DFT results

added oxygen atom in amorphous WN, ground-state site, average across supercells / r²SCAN (remark: a most stable site has a host atom moved to another place, and a lower one may have been missed; a learned potential made the glass) / coordination number of O 3.3